rhombohedral GaAlO3 (R32), neutral gallium vacancy defect (Vac(Ga)), 40-atom cell, μ_i = μ_i(pure element) / DFT-PBEsol / formation energy E_f 9.02 eV
GaSc2N3 (P3m1), neutral Ga vacancy (site 1 of 2), 36-atom cell, from the pure elements / MACE-MPA-0 (machine-learned potential) / formation energy E_f 3.93 eV
2H-SiC (P63mc), neutral C vacancy, 36-atom cell, Si-rich / PET-OMAD-S (machine-learned potential) / formation energy E_f 3.00 eV
hexagonal WZrS4 (P-6m2), neutral native tungsten interstitial (W(i)), 24-atom cell, μ_i = μ_i(pure element) / DFT (LDA) (remark: doubtful: it includes the strain energy of another functional's geometry) / formation energy E_f -0.03 eV